formula & space group & case & theory & remark & net spin moment of the cell [μB] & largest spin moment on one atom [μB] \\
\hline
orthorhombic TaLu$_{2}$YO$_{7}$ & No. 63 & cadmium-for-lutetium substitution (Cd$_\text{Lu}$), 1 of 8 replaced & PBEsol & doubtful: the moment doesn't fit the electron count, so bands are partly filled on this k-mesh & 0.845 & 0.249 \\
orthorhombic Al$_{2}$In$_{5}$PAs$_{6}$ & No. 44 & neutral hydrogen interstitial defect (H$_\text{i}$), periodic cell with 28 atoms & HSE06 & doubtful & 0.251 & 0.041 \\